First-principles data

Compound  Case  Theory  Electron affinity (EA) [eV]  experiment
alpha-quartz silicon dioxide  (0001) surface, 7.3 Å film  LDA  4.6  SiO2 (amorphous): electron affinity 0.9 eV (298 K)